MoAl4 (Cm), Bi substituting for Al (site 4 of 7), 1 in 24
functional: AM05
remark: doubtful: it includes the strain energy of another functional's geometry
substitution energy: 1.20 eV

In$_3$Al$_3$P$_5$Sb (Pm, No. 6), magnesium-for-indium substitution ($\mathrm{Mg_{In}}$) (next to 3 P and 1 Sb), substituted fraction x = 1/6
functional: PET-MAD-S 1.6 (machine-learned potential)
substitution energy: -0.29 eV

Co$_4$Ni$_5$ (I4/mmm, No. 139)
functional: HSE06
calculated band gap: 0.00 eV

HfZrC (P3m1, No. 156)
functional: SevenNet-l3i5 (machine-learned potential)
elastic constant C44: 32.38 GPa
Poisson's ratio (Hill average): 0.306
longitudinal speed of sound in a polycrystal: 4.572 km/s
transverse speed of sound in a polycrystal: 2.415 km/s
elastic Debye temperature: 310.4 K